| Crystal | Symmetry | System | Method | Remark | Result |
|---|---|---|---|---|---|
| amorphous In-Ga-Zn-O (In:Ga:Zn = 4:1:1) | - | O atom (neighbours Ga at 1.82 Å (which has 4 O), In at 2.10 Å (4 O), In at 2.14 Å (5 O); 2.39 Å from the defect) at an O vacancy (charge 0; the missing O was bonded to 2 In and 1 Ga; nearest metals Ga at 1.6 Å, In at 1.8 Å, In at 2.5 Å, In at 3.3 Å and In at 3.5 Å), spectral broadening 1 eV, measured ZnO peak used as the energy calibration standard | LAK with a full core hole on r2SCAN geometries | not checked against measurements; a learned potential made the glass | X-ray absorption cross-section σ at O K-edge peak 1 of 3 1.14 Mb; peak absorption cross section at the oxygen K edge (2nd peak out of 3) 0.66 Mb; photoabsorption cross-section σ at the 3rd of 3 O K-edge peaks 0.45 Mb |
| clean Rh(111) surface | - | C atom (bonded to N and 3 C) of intact adsorbed tBuNH2, 1.01 nm⁻² coverage | r2SCAN ΔSCF on r2SCAN+rVV10 geometries | its lab check passed, but had no case like this; the hole is probably overscreened in this small cell | C 1s core-level binding energy relative to E$_{F}$ (calibrated against one experimental peak) 286.31 eV |
| W(NtBu)2(NMe2)2 adsorbed on bare β-Si3N4(0001) | - | 0.67 intact molecules per nm² | r2SCAN+rVV10 | not checked against measurements; partly dissociated, with a bond stretched by over 18%; the surface is metastable, as it has a lower form | binding energy to the surface (negative if bound) -5.75 eV |
| H$_{3}$PO$_{4}$ attack on a Ge(OH)$_{3}$-OGe(OH)$_{3}$ cluster representing GeO$_{2}$ with Ge–O bond rupture in aqueous medium | - | 4 additional explicit water molecules, 1 M etchant, associative mechanism | ωB97M-V/SMD//B3LYP-D4 | this method missed its lab check | ΔG$_{RC}$ relative to isolated reactants (T = 25 °C) 9.4 kJ mol⁻¹; ΔG of TS1 for Ge-O bond formation at 25 °C with respect to the separate reactants 34.2 kJ mol⁻¹; Gibbs free energy of the first intermediate (adduct) relative to the separated reactants at 25 °C 18.4 kJ mol⁻¹; ΔG‡(TS2, H transfer) measured from the separated reactants at 25 °C 29.2 kJ mol⁻¹; G$_{rel}$ of intermediate 2 (adduct, 25 °C, reference: reactants at infinite separation) 23.9 kJ mol⁻¹; G(TS3, Ge-O breaking) − ΣG(isolated reactants) at 25 °C 26.2 kJ mol⁻¹ |
| clean Si(100)-p(2×2) (buckled dimers) + 10.2 Cl/nm² | - | one impact of a neutral 15 eV Ar atom, normal incidence, aimed 0.1 Å from the highest Si atom, on a line passing 1.85 Å from an Cl 1.0 Å above the top and 0.10 Å from an Si at the top, slab at 0 K, at the moment of greatest force on the projectile | r2SCAN molecular dynamics | one trajectory, not a mean | force acting on the projectile 19.1 eV/Å; separation between the projectile and its nearest Si neighbour 1.80 angstrom; depth of the incident particle beneath the highest host atom (negative when above) -1.69 angstrom; projectile KE 2.50 eV |
| Ni(C$_{2}$H$_{5}$)Cl* dissociation to NiCl* + C$_{2}$H$_{5}$* on Ni$_{2}$Al$_{3}$(10-11)-Al | - | - | rev-vdW-DF2 | this method missed its lab check | activation barrier relative to the adsorbed reactant 0.53 eV |
| m-hafnia | - | Al atom occupying a Hf lattice site paired with an Al atom occupying a Hf lattice site, total magnetic moment 2 μB for q = +2 and 1 μB for q = +1 | HISS | the same atoms are lower as another defect; such values missed their lab check | effective phonon energy at charge +2, +2/+1 configuration coordinate 33 meV; Franck–Condon relaxation energy in charge state +1 after a vertical transition from charge state +2 1.66 eV; Huang–Rhys S of the final charge state +1 after a vertical transition at the geometry of charge state +2 46; effective phonon energy at charge +1, +2/+1 configuration coordinate 32 meV; photoluminescence linewidth at 0 K for recombination of a conduction-band electron with the defect in charge state +2 0.57 eV |
| polar orthorhombic (Pca21) Hf$_{0.75}$Zr$_{0.25}$O$_{2}$ with Ca on 6.25% of the cation sites and compensating vacancies on 3.12% of the O sites | - | fully relaxed Hf$_{23}$Zr$_{7}$Ca$_{2}$O$_{62}$ supercell, one special quasi-random structure | r2SCAN+rVV10 | - | cell volume normalised by the number of cation sites 33.63 Å^3; mean anion polar displacement (fluorite reference) 0.268 angstrom |
| gallium arsenide | - | Cr atom occupying a Ga lattice site, charge 0, spin 3/2, about C3v symmetry, nucleus: As with 3 Ga at 2.44 to 2.47 Å and 1 Cr at 2.46 Å, 2.46 Å from the atom with the most spin, mean of 3 alike | HSE06 | the isotropic part lacks core polarization; in a test radical the isotropic part was over 25% off the all-electron value | ⁷⁵As isotropic hyperfine coupling constant a$_{iso}$ -51.9 MHz; axial hyperfine interaction parameter b for ⁷⁵As (where A∥ = a + 2b) -17.2 MHz |
| cubic boron arsenide | - | interstitial Pt atom, in the energetically most favorable arrangement on its migration route | HSE06 | not checked against measurements | P$_{min}$ (q = 0), lowest principal value of the elastic dipole tensor P$_{ij}$ (P > 0 for expansion) 15.1 eV; intermediate eigenvalue of the elastic dipole tensor in charge state 0 (positive for lattice expansion) 21.0 eV; largest principal value of the elastic dipole tensor in charge state 0 (positive for lattice expansion) 28.9 eV |
| interstitial Si in amorphous Ru$_{50}$Ti$_{50}$ | - | largest-void insertion with ionic relaxation, mean of the per-site values | r²SCAN | a learned potential made the glass | atoms-in-molecules (AIM) charge on Si in its relaxed site -0.46 e; Bader atomic volume of Si in the relaxed resting position 15.2 Å^3; atomic magnetic moment of Si at a local energy minimum 0 μB; relaxed NN distance around Si 2.40 angstrom |
| polar orthorhombic (Pca21) HfO$_{2}$ with Be on 3.12% of the cation sites and compensating vacancies on 1.56% of the O sites | - | epitaxial constraint: polar phase (001), biaxial strain -2%, orientation of lowest energy for this phase, 1 SQS, Hf$_{31}$BeO$_{63}$ | PBEsol | not checked against measurements | min(a$_{pc}$, b$_{pc}$, c$_{pc}$) 4.932 angstrom; intermediate pseudo-cubic cell parameter 5.125 angstrom; largest of the three pseudocubic cell lengths 5.243 angstrom |
| hydroxylated α-quartz SiO$_{2}$(10-10) with 7.6 vicinal silanols nm⁻² | - | etch step (*O)2SiF2 + H2O(g) → (*O)SiF2(OH) + *OH (H2O breaking the Si-O back bond; once the site has reacted with 1 HF), simulation cell of 1.31 nm² | HSE06-D3(BJ)//r2SCAN+rVV10 with a CCSD(T) cluster correction | not checked against measurements | adsorption energy E$_{ads}$ before reaction (negative = exothermic) -0.67 eV; energy of reaction (infinitely separated reactants to product) -0.33 eV |
| zinc oxide | - | interstitial Pt atom | HSE06 | a lower state may be missing; this method missed its lab check on levels | no-phonon line energy for hole trapping by the defect in charge state 0 1.52 eV; Franck–Condon shift for hole capture at charge 0 0.70 eV; average phonon energy for hole capture in charge state 0 60 meV; Huang–Rhys factor (lower bound) for hole capture in the 0 charge state 11.8; ΔE$_{b}$ (classical, nonradiative hole capture, q = 0) 0.24 eV; peak photon energy emitted if hole capture by the 0 charge state is radiative 0.81 eV |
| amorphous In-Zn mixed oxide with a molar In-to-Zn ratio of 1:3 | - | In atom (bonded to 6 O; 2.78 Å from the defect) at an O vacancy holding one H (charge -1; as H on metal; the missing O was bonded to 1 In and 3 Zn; nearest metals In at 1.5 Å, Zn at 1.8 Å, Zn at 1.9 Å, Zn at 2.2 Å and In at 3.3 Å) | r²SCAN | not checked against measurements; a learned potential made the glass; it may ionize in a larger cell; metals trap two of the electrons, and in HSE06 such forms are almost never as stable as charge +1; without the cell's charged background, about 0.2 eV higher per unit of positive charge; with the core hole its sign may differ | initial-state In 1s core-level binding energy shift relative to the In average in the defect-free film 0.02 eV; ΔE$_{B}$(In 1s, initial state) with respect to the same site in the defect-free cell 0.15 eV |
| hydrolytic Ti–N bond cleavage with H$_{3}$O⁺ in acidic aqueous solution (oxidised titanium nitride surface modelled as a TiF$_{3}$-NHTi(OH)$_{3}$ cluster) | - | 1 M etchant, +3 explicit H2O, hydrolytic cleavage | ωB97M-V/SMD//B3LYP-D4 | this method missed its lab check; includes the metal's uptake of water; the metal may hold too few waters; forms with a further bridge, which can be much lower, were left out | ΔG$_{RC}$ relative to isolated reactants (T = 25 °C) -87.6 kJ mol⁻¹; TS ΔG relative to infinitely separated reactants, Ti-N cleavage and H transfer, 25 °C -47.6 kJ mol⁻¹; ΔG$_{PC}$ relative to isolated reactants (T = 25 °C) -142.6 kJ mol⁻¹ |
| amorphous In-Ga-Zn oxide (In:Ga:Zn = 10:1:1) | - | O atom (bonded to 3 In at 2.07 to 2.12 Å) (the higher in coupling of 2 such), defect-free, quenched sample 6 | LAK on r2SCAN geometries | such values missed their lab check; a learned potential made the glass | ¹⁷O QCC (C_Q) 2.17 MHz |
| hexagonal La2O3 | P-3m1 | Si on La's site next to interstitial H, charge 0, Cs symmetry, local vibrational mode: the 2nd highest of 7 | r²SCAN | - | ν$_{harm}$ 915 cm^-1; harmonic mode frequency ω (70-site supercell, Brillouin zone sampled at one point) 895 cm^-1; wavenumber ν̃ in the harmonic approximation for ²H on the defect's H site 670 cm^-1; harmonic wavenumber for ²⁸Si → ³⁰Si isotopic substitution at the Si atom of the defect 914 cm^-1; harmonic frequency ω with an O atom 1.65 Å away from the defect's Si labeled as ¹⁸O instead of ¹⁶O 913 cm^-1 |
| MgF$_{2}$ (110) | - | ligand transfer F* + AlCl(CH3)2 → CH3* + AlFCl(CH3), which hands CH3 to a top Mg atom (originally bonded to 5 F; already with 1 CH3 in place of as many F), surface area of 1.58 nm² per cell | r2SCAN+rVV10 | the ligand ends on another atom | difference in zero-point vibrational energy between the separated products and the separated reactants -0.01 eV |
| single Fe adatom at a close-packed step of Pt(100) | - | - | transition-state theory on r2SCAN+rVV10 | this method missed its lab check on barriers | hopping rate per path for step descent at 25 °C 6.3e-10 s⁻¹; hopping rate per path for step descent at 100 °C 1.5e-05 s⁻¹; hopping rate per path for step descent at 250 °C 1.5 s⁻¹; hopping rate per path for step descent at 400 °C 910 s⁻¹ |
| (CH3)2NNH2* → CH3N(CH2)NH2* + H* on Ru(0001) precovered with 1.3 cod nm⁻² | - | 1.59 nm² cell, cod: 1,5-cyclooctadiene | RPBE//rev-vdW-DF2 | the clean surface's cell may differ in width | transition-state destabilization relative to the clean surface, both energies referenced to the gas (positive = less stable) 0.48 eV |
| OH-terminated a-Al$_{2}$O$_{3}$ with 1.8 HF/nm² adsorbed (rearranged structure) | - | surface area of 1.11 nm² per cell | HSE06//r2SCAN+rVV10 | a rebuilt layer, which a real surface needn't reach; one patch of a glass that a learned potential made | highest occupied state of the slab's upper half relative to the vacuum level -7.56 eV; LUMO level of the upper half of the slab relative to vacuum -1.79 eV |
| dissociation of adsorbed MoO$_{2}$I$_{2}$ into adsorbed MoOI$_{2}$ and O on I-precovered Mo(321) (5.4 I atoms per nm²) | - | in-plane cell area 1.11 nm² | r2SCAN+rVV10//rev-vdW-DF2 | the same calculation in rev-vdW-DF2 missed its lab check on clean surfaces' barriers; the barrier may be far too high, as the path may not begin at the reactant's lowest pose | transition-state energy relative to the gas-phase reactant -3.79 eV; transition-state destabilization relative to the clean surface, both energies referenced to the gas (positive = less stable) 3.84 eV |
| rutile germania | P4$_{2}$/mnm | Fe atom occupying a Ge lattice site, charge -1, spin 5/2, about D2h symmetry, nucleus: O with 3 Ge at 1.87 to 1.90 Å, 4.44 Å from the atom with the most spin, mean of 8 alike | r2SCAN on HSE06 geometries | in a test radical the isotropic part was over 25% off the all-electron value | ¹⁷O Fermi contact term -0.50 MHz; electron–nuclear dipolar coupling constant T for ¹⁷O (A∥ = A$_{iso}$ + 2T) -0.27 MHz |